Simulation summary

lanthanum rhodium antimonide La6RhSb2 in P31m by r2SCAN → density of states within about 0.4 eV of the Fermi level 1.180 states/eV per atom
intermetallic Ba2Mg2Ga in P-1 by PBEsol → density of states within about 0.4 eV of the Fermi level 0.713 states/eV per atom
A15 AlNb3 in Pm-3n, Cr-for-Al substitution, 1 out of 16 by r2SCAN → density of states within about 0.4 eV of the Fermi level 1.152 states/eV per atom
Y4SbBi3 in P2/c by LDA (remark: doubtful) → density of states within about 0.4 eV of the Fermi level 0.152 states/eV per atom
CoNiCuSi in F-43m, Ir substituting for Co, 1 in 8 by HSE06 → density of states within about 0.4 eV of the Fermi level 0.287 states/eV per atom, spin polarisation near the Fermi level -21.01 %
C5SiTa4Zr2 in Pm, neutral Ta vacancy (6-fold site), 24-atom host supercell by r2SCAN+SOC → density of states within about 0.4 eV of the Fermi level 0.277 states/eV per atom
MgCu2-type CeNi2, Ag-for-Ni substitution, 1 out of 16 by PBEsol → density of states within about 0.4 eV of the Fermi level 2.222 states/eV per atom
As2In5N2P in Cm by optPBE-vdW → density of states within about 0.4 eV of the Fermi level 0.049 states/eV per atom
hP12-WB2 in P63/mmc, Ga substituting for B (site 1 of 3), 12.5% Ga by r2SCAN → density of states within about 0.4 eV of the Fermi level 0.361 states/eV per atom
LaSSeY in R3m, neutral Se vacancy, 28-atom host supercell by PBEsol → density of states within about 0.4 eV of the Fermi level 0.500 states/eV per atom
lithium manganese zirconium selenide Li2MnZrSe4 in P2/m, neutral Mn-on-Li antisite defect (site 1 of 2), 32-atom host supercell by PBEsol (remark: not the ground state) → density of states within about 0.4 eV of the Fermi level 0.272 states/eV per atom, spin polarisation near the Fermi level 15.94 %, net spin moment of the cell 23.71 μB, largest spin moment on one atom 4.250 μB
Pd8Ga6SnGe in R3 by r2SCAN → density of states within about 0.4 eV of the Fermi level 0.204 states/eV per atom, energy of mixing from Pd4Ga3Ge and Pd4Ga3Sn in the R3 structure 1.070 meV/atom
intermetallic W3Mo4 in I4/mmm by SCAN → density of states within about 0.4 eV of the Fermi level 0.519 states/eV per atom
intermetallic Sr5InAl8 in R-3m, Ca-for-Sr substitution (18-fold site), 1 out of 20 by mTASK → density of states within about 0.4 eV of the Fermi level 0.342 states/eV per atom
intermetallic Au2Cu2Sn in P4/mbm, Al-for-Sn substitution, 1 out of 6 by PBEsol → density of states within about 0.4 eV of the Fermi level 0.276 states/eV per atom
cobalt iron silicide Co2FeSi in Fm-3m, Na-for-Co substitution, 1 out of 16 by PBEsol → density of states within about 0.4 eV of the Fermi level 0.996 states/eV per atom, spin polarisation near the Fermi level -63.31 %, net spin moment of the cell 40.34 μB, largest spin moment on one atom 2.716 μB
AsFe3P2Ti3 in P-62m by mBEEF → density of states within about 0.4 eV of the Fermi level 0.598 states/eV per atom, energy of mixing from TiFeP and TiFeAs in the P-62m structure 1.134 meV/atom
ZrTiSe2Te2 in P3m1, neutral Te vacancy (next to 3 Zr), 24-atom cell by LDA → density of states within about 0.4 eV of the Fermi level 0.588 states/eV per atom
intermetallic V2Mo7 in P-3m1, neutral interstitial N, 36-atom host supercell by optB88-vdW → density of states within about 0.4 eV of the Fermi level 0.633 states/eV per atom
ε-Al8Fe5, Sn-for-Al substitution (11-fold site), 1 out of 16 by SCAN+rVV10 → density of states within about 0.4 eV of the Fermi level 0.386 states/eV per atom, spin polarisation near the Fermi level -21.67 %, net spin moment of the cell 17.27 μB, largest spin moment on one atom 2.364 μB
hcp Co in P63/mmc, Ge substituting for Co, 1 in 36 by r2SCAN+rVV10 → density of states within about 0.4 eV of the Fermi level 0.819 states/eV per atom, spin polarisation near the Fermi level -65.94 %, largest spin moment on one atom 1.849 μB
SrMg2Zn2 in I4/mmm by rMS-RPBEl → density of states within about 0.4 eV of the Fermi level 0.579 states/eV per atom
intermetallic NiCu3Al2 in P3m1, Pt-for-Ni substitution (next to 6 Cu and 6 Ni), 25% Pt-doped by r2SCAN → density of states within about 0.4 eV of the Fermi level 0.419 states/eV per atom, spin polarisation near the Fermi level -10.02 %, net spin moment of the cell 0.477 μB
intermetallic NiCuZnAl in P4mm, Pb-for-Al substitution, 1 out of 8 by MS1 → density of states within about 0.4 eV of the Fermi level 0.344 states/eV per atom
Y8FeSb3Se4 in R-3m by SG4 → density of states within about 0.4 eV of the Fermi level 0.536 states/eV per atom
In2AlSb3 in Cmc21, Ge substituting for Al, 1 in 4 by PBEsol → density of states within about 0.4 eV of the Fermi level 0.361 states/eV per atom
titanium palladium germanide Ti2Pd9Ge in P4/mmm, Zn-for-Pd substitution (site 3 of 4), 1 out of 36 by r2SCAN+SOC → density of states within about 0.4 eV of the Fermi level 0.455 states/eV per atom
intermetallic Fe4PtPd in F-43m, Mn-for-Fe substitution, 1 out of 16 by r2SCAN → density of states within about 0.4 eV of the Fermi level 0.493 states/eV per atom, spin polarisation near the Fermi level -47.07 %, net spin moment of the cell 48.69 μB, largest spin moment on one atom 3.599 μB
BaLaTi2O6 in P4/mmm, neutral O vacancy (site 2 of 3), 30-atom cell by r2SCAN → density of states within about 0.4 eV of the Fermi level 0.329 states/eV per atom
HfZrCTe in P63mc, neutral H interstitial, 32-atom cell by PBEsol → density of states within about 0.4 eV of the Fermi level 0.276 states/eV per atom
intermetallic Pt8Ag in I4/mmm, neutral Pt vacancy (next to 2 Ag and 8 Pt), 27-atom host supercell by r2SCAN+D3(BJ) → density of states within about 0.4 eV of the Fermi level 0.990 states/eV per atom
iron cobalt antimonide FeCoSb4 in P2/m by PBEsol → density of states within about 0.4 eV of the Fermi level 0.592 states/eV per atom, spin polarisation near the Fermi level -6.33 %, largest spin moment on one atom 0.567 μB